Computed values

Task: estimate the r2SCAN ΔSCF on r2SCAN+rVV10 geometries result for an S atom (bonded to 2 H, and to Ga of the surface; donating an H bond to O) of intact adsorbed H2S on bare a-InGaZnO4 (at a coverage of 0.86/nm²) (remark: its lab check passed, but had no case like this; one small patch, and a learned potential made the glass; at best metastable, as a reacted form is lower).
Answer: binding energy Eb of the sulfur 2p3/2 level with respect to the vacuum level of the surface without adsorbates (calibrated to one measured line) 169.61 eV

Q: What does r2SCAN+rVV10 give for an MFM capacitor at 0 V (ferroelectric: tetragonal P4mm BaTiO3 (001), both electrodes: Pd (001)) (17 cation planes thick, ending in TiO2, fcc Pd strained to fit the film, abrupt single-domain model, planes counted from the interface that the polarization points away from) (remark: not checked against measurements)?
A: The N(EF) in cation plane 13 is 0.066 per eV per cation, the N(EF) in cation plane 14 is 0.0014 per eV per cation, the N(EF) in cation plane 15 is 0.13 per eV per cation, the N(EF) in cation plane 16 is 0.016 per eV per cation and the N(EF) in cation plane 17 is 0.20 per eV per cation.

Q: What does scalar-relativistic r2SCAN give for an isolated pair of neutral In and Ir atoms (lowest electronic state found, spin-unrestricted)?
A: The N↑ − N↓ at 0.4 Å separation is 2, the N↑ − N↓ at 0.6 Å separation is 0.00, the N↑ − N↓ at 0.7 Å separation is 0.00, the N↑ − N↓ at 0.8 Å separation is 0.00, the N↑ − N↓ at 0.9 Å separation is 0.00 and the N↑ − N↓ at 1 Å separation is 0.00.

Q: What does HSE06 (relaxed in HSE06) + transition-state theory with r2SCAN prefactors give for an O vacancy in amorphous In-Ga oxide (In:Ga = 1:1) (180-atom sample no. 1) (remark: a learned potential made the glass; not checked against measurements; the highest saddle's energy is only estimated)?
A: The activation energy of the defect diffusion coefficient, charge +2, 100–400 °C is 1.37 eV and the log10 D0 (cm²/s), q = +2, 100–400 °C is -1.9.

Q: What does r2SCAN-D4//ωB97X-D3(BJ) give for the gas-phase dissociative electron attachment e⁻ + AlH3(NCMe) → AlH2(NCMe) + H⁻ (NCMe: acetonitrile) (remark: not checked against measurements)?
A: The Eth (thermochemical, 0 K) is 2.47 eV.

Q: What does DFT-PBEsol give for interstitial tin (Sn_i) diffusion in orthorhombic HfO2 (hafnium dioxide) (Pca2_1) (path: the lowest for long-range travel along one line, charge +4) (remark: depends on the cell's size; not checked against measurements)?
A: The migration energy barrier is 2.37 eV, the migration volume (positive if pressure raises the barrier) is -1.6 Å³, the strain derivative of the migration barrier for biaxial strain in the (001) plane (tensile positive) is 33 meV/% and the slope of the hopping barrier versus tensile strain for uniaxial loading along [100] is 1 meV/%.

Task: estimate the RPBE//rev-vdW-DF2 result for TiI2 adsorbed on the (131) surface of C54-phase TiSi2 with mixed Si/Ti termination (lattice parameters a < b < c) (remark: the same calculation in rev-vdW-DF2 missed its lab check).
Answer: formation energy referenced to solid Ti and gas-phase HI and H2 -4.37 eV

Task: estimate the transition-state theory on optB88-vdW//r2SCAN+rVV10 result for the reaction O-H* + Hf(NEtMe)4 → O-Hf(NEtMe)3* + HNEtMe (Hf(NEtMe)4 = tetrakis(ethylmethylamido)hafnium) on hydroxylated monoclinic ZrO2(-111), with 4.5 bridging OH per nm² (1.33 nm² cell, gas at 10 Pa) (remark: r2SCAN+rVV10 missed its lab check on sticking probabilities; includes a rearrangement of the surface; with estimated vibrations).
Answer: log10(r_net / s⁻¹) per site at 150 °C, competing reactions neglected 4.1, log10(r_net / s⁻¹) per site at 250 °C, competing reactions neglected 4.1, log10(r_net / s⁻¹) per site at 350 °C, competing reactions neglected 4.0 and log10(r_net / s⁻¹) per site at 450 °C, competing reactions neglected 4.0

Q: What does DFT-r2SCAN give for the C interstitial at SiO2/4H-SiC interfaces on the two polar faces (4H-SiC(000-1)/a-SiO2, C face, interface 2, 0.9 Å into a-SiO2, with 2 O + 1 Si nearest neighbours in charge state +1 and 2 O + 2 Si in charge state -2) (remark: one site in one model; shallow levels aren't counted; includes a wider rearrangement of the stack)?
A: The equilibrium defect charge for any Fermi-level position in the band gap of 4H-SiC is 0.00 e.

Task: estimate the ωB97X-D3(BJ) result for gaseous HfEtCl3 (name: trichloro(ethyl)hafnium).
Answer: distance from the hafnium centre to a ligand carbon atom 2.172 Å, distance from the hafnium centre to a ligand chlorine atom 2.328 Å, smallest carbon–hafnium–chlorine angle 105 deg, largest C–Hf–Cl bond angle 106 deg, smallest Cl–Hf–Cl bond angle 113 deg and maximum Cl-Hf-Cl angle 114 deg

Task: estimate the r2SCAN+rVV10 result for monoclinic (P21/c) ZrO2 with Y on 12.5% of the cation sites and compensating vacancies on 3.12% of the O sites, with the dopants clustered on neighbouring sites (relaxed lattice, Zr28Y4O62 simulation cell).
Answer: mean Bader charge on Y atoms 2.23 e, mean Bader charge on Zr atoms 2.67 e and mean Bader charge on O atoms -1.35 e

Q: What does DFT-HSE06 give for the point defect As_Ga in GaN (gallium(III) nitride) (charge +1, spin 1/2, about C3v symmetry, nucleus: Ga with 4 N at 1.93 to 1.99 Å, 5.17 Å from the atom with the most spin, mean of 3 alike) (remark: this charge is never the stable one; the isotropic part lacks core polarization)?
A: The A_iso(⁶⁹Ga) is 29.8 MHz and the ⁶⁹Ga anisotropic hyperfine parameter b (A∥ = a + 2b) is 3.60 MHz.